First-principles data

MnFe3Al4 [I4/mmm, no. 139] by r2SCAN meta-GGA => formation enthalpy -0.2 eV per atom
MgFe7Co24 [Pm-3m, no. 221] by r2SCAN meta-GGA => formation enthalpy 0.0 eV per atom